{"compound": "zircon-type HfO4Si", "system": "Si_Hf, M_tot = 1 μ_B at q = +1, M_tot = 0 μ_B at q = 0", "method": "HISS", "remark": "the same atoms are lower as another defect; such values missed their lab check", "luminescence band width at 0 K for capture of an electron by the defect with charge +1 [eV]": 0.64}
{"compound": "CHCHCHCHCHCH adsorbed on Rh(100)", "method": "rev-vdW-DF2", "remark": "this method missed its lab check", "formation energy referenced to gas-phase CH4 and H2 [eV]": 4.24}
{"compound": "bixbyite In2O3", "space_group": "No. 206", "system": "Tc_In, charge +1, spin 3/2, on the In site with 6 O at a mean 2.18 Å, about S6 symmetry, nucleus: O with 4 In at 2.12 to 2.24 Å, 4.01 Å from the atom with the most spin, mean of 6 alike", "method": "HSE06", "smallest-magnitude principal value of the ¹⁷O hyperfine tensor [MHz]": -0.20, "principal component of A(¹⁷O) with the second-largest magnitude [MHz]": -0.25, "¹⁷O HFC principal value Aii (greatest in magnitude) [MHz]": -0.74, "core-polarisation term of the isotropic ¹⁷O HFCC [MHz]": 0.01}
{"compound": "Ir(111)-(2×2) with 0.25 ML of O in fcc sites", "system": "C atom (bonded to O and Co, and to 3 Ir of the surface) of intact adsorbed Co(CO)3(NO), adsorbed at a surface density of 0.98 × 10¹⁴ per cm²", "method": "r²SCAN ΔSCF on r²SCAN+rVV10 geometries", "remark": "its lab check passed, but had no case like this; partly dissociated, with a bond stretched by over 18%; at best metastable, as a reacted form is lower", "C 1s core-level binding energy (CLBE, Fermi-level reference, aligned to one measured peak) [eV]": 285.19}
{"compound": "Si dangling bond (backed by one Ge, one O and one Si) with Sb in place of the Si near the interface of HfO2/SiO2 on Si0.5Ge0.5(001) strained to Si", "system": "depth 0.6 Å in Si0.5Ge0.5 from interface 1, upper Si0.5Ge0.5(001)/SiO2 interface", "method": "HSE06", "remark": "one site in one model", "total spin magnetisation in charge state 0 [Bohr magnetons]": 0.00, "distance from the Sb atom to its nearest bonded neighbor, O, in the 0 charge state [Å]": 2.018, "IAO-based partial atomic charge on Sb at total charge 0 [e]": 0.62}
{"compound": "α-As2Te3", "space_group": "No. 12", "system": "Ag_As, Wyckoff 4i, first shell of 6 Te, mean neighbour distance 2.87 Å, at the chemical-potential limit most favourable to the defect (Ag: -0.12 eV, As: -0.02 eV, zero = pure element)", "method": "r²SCAN+rVV10 with HSE06 band edges", "remark": "not checked against measurements", "defect formation energy of the -1 charge state for EF at the valence band edge [eV]": 1.07, "defect formation energy of the -2 charge state for EF at the valence band edge [eV]": 1.49}
{"compound": "V_O in a-In-Ga-Sn-O (In:Ga:Sn = 1:1:1)", "system": "sample size 12 (sites that can act as electron traps), Fermi level at EC", "method": "HISS", "remark": "a learned potential made the glass; not checked against measurements", "percentage of sites whose stable charge state is +2 [%]": 67, "percentage of sites whose stable charge state is 0 [%]": 33}
{"compound": "zinc-blende BP", "space_group": "No. 216", "system": "Se_P, μi = μi(pure element) for every species", "method": "r²SCAN with HSE06 band edges", "remark": "not checked against measurements", "formation energy ΔEf with the Fermi level at the center of the bandgap [eV]": 1.85, "equilibrium charge state for a mid-gap Fermi level [e]": 1}
{"compound": "the aqueous cleavage of the Si-N bond of Si(NH2)2(OH)-NHSiH3 (a cluster model of silicon nitride) by HF2⁻", "system": "1 further explicit water, etchant at 1 mol/L, associative path", "method": "PBE0-D3(BJ)/SMD//B3LYP-D4", "remark": "this method missed its lab check; the change with temperature is unreliable; probably overstates the barrier, as another protonated group would leave first; with so few waters the barrier may be far off; ωB97M-V's Si-N barriers are far below those from measured etch rates", "per-bond log10 TST rate (rate in s⁻¹) for 1 M etchant at T = 80 °C": 3.0}
{"compound": "bare β-Ga2O3(010)", "system": "surface Ga atom (bonded to 3 O, and to Cl of the adsorbate; 0.1 Å below the adsorbate-free surface's top heavy atom; one of 4 alike) beside reacted SiCl4 (split into Cl2Si (on O) and 2 × Cl (on Ga)), coverage 0.73 per nm²", "method": "PBEsol ΔSCF on r²SCAN+rVV10 geometries", "remark": "its lab check passed, but had no case like this; the surface is metastable, as it has a lower form; its calibration, in a metal, may not carry over; other products may be lower", "binding energy Eb of the gallium 2p3/2 level with respect to the vacuum level of the surface without adsorbates (calibrated to one measured line) [eV]": 1123.32}
{"compound": "clean Mo(110) surface", "system": "surface Mo atom (bonded to H and 10 Mo, and to C and Pt of the adsorbate; 0.1 Å above the adsorbate-free surface's top heavy atom; one of 2 alike) beside intact adsorbed Pt(MeCp)Me3, adsorbed at a surface density of 0.89 × 10¹⁴ per cm²", "method": "r²SCAN on r²SCAN+rVV10 geometries", "remark": "partly dissociated, with a bond stretched by over 18%", "Mo Bader charge (ground state) [e]": 0.21, "final-state Bader charge of Mo, including the core-hole charge [e]": -0.23}
{"compound": "SiC", "space_group": "F-43m", "system": "P on C's site at the Si core of the 90° Shockley partial, Burgers vector 1/6⟨112⟩, line along ⟨110⟩, glide plane (111), core structure: glide set, with the double-period reconstruction, one defect per 12.3 Å of line", "method": "HSE06 on r²SCAN geometries", "remark": "the same calculation in r2SCAN missed its lab check in Si", "defect–dislocation interaction energy, attraction counted as positive, Fermi energy 0.64 eV above the valence band edge [eV]": 1.58, "defect–dislocation interaction energy, attraction counted as positive, Fermi energy 2.23 eV above the valence band edge [eV]": 1.58}
{"compound": "2H-AlN", "system": "O_N-Ca_Al, charge +1, spin 1/2, about C1 symmetry, nucleus: Al with 4 N at 1.86 to 1.91 Å, 1.91 Å from the atom with the most spin", "method": "HSE06", "quadrupole coupling constant CQ(²⁷Al) [MHz]": 6.89, "electric field gradient asymmetry parameter": 0.54, "spin-up minus spin-down electron count in the atom's Voronoi cell [electrons]": -0.004, "s contribution to the site's PAW-sphere spin magnetisation [electrons]": -0.003, "integrated p spin density inside the atomic PAW sphere [electrons]": -0.006, "d-orbital spin population in the atom's PAW sphere [electrons]": 0.003}
{"compound": "gas-phase reaction Ru(acac)2(CO) + C6H5OH → RuH(OC6H5)(acac)2(CO)", "system": "second reactant: a molecular model of a phenolic hydroxyl; surface modeled: an oxidised carbon mask, or a resist; acac: acetylacetonate", "method": "r²SCAN-D4//ωB97X-D3(BJ)", "remark": "not checked against measurements; a species has a lower, rearranged form; the path may end in a higher isomer of the product; a species is a high-lying triplet, not what would really form", "enthalpy change from reactants to products at 298 K [kJ mol⁻¹]": 147.9}
{"compound": "the aqueous equilibrium [Zr(C2H3O2)(OH)(H2O)5]²⁺ + H2O ⇌ [Zr(C2H3O2)(OH)2(H2O)5]⁺ + H⁺", "system": "ligand, in any protonation state: acetate", "method": "PBE0-D3(BJ)/SMD//B3LYP-D4 with 12 explicit outer waters", "remark": "the same calculation in ωB97M-V/SMD missed its lab check; the method's mean absolute error on like measurements is 2.2 log units", "ionisation constant pKa at 25 °C": 3.5}
{"compound": "reaction Al(hfac)* → Al* + hfac* on Al-terminated θ-CuAl2(001) precovered with 8.2 F per nm²", "system": "1.83 nm² cell, hfac: hexafluoroacetylacetonate", "method": "optB88-vdW//rev-vdW-DF2", "remark": "the same calculation in rev-vdW-DF2 missed its lab check on clean surfaces' barriers; the surface itself rearranges; the barrier may be too high, as the path starts above the reactants' lowest state; the layer rearranges into a higher form than its reference, and a lower one may exist; may include a further rebuilding of the surface", "transition-state energy relative to the adsorbed reactant [eV]": 1.42}